Computed values

Compound & Space group & System & Functional & Remark & Lowest thermodynamically stable charge state [e] \\
\hline
monoclinic hafnium dioxide & P2$_{1}$/c & As on the O site ($\mathrm{As_{O}}$), at the 4e position, surrounded by 3 hafnium and 1 oxygen atoms averaging 2.19 Å away & r2SCAN with HSE06 band edges & a charge may not be stable; a further charge may be stable; this method missed its lab check & -3 \\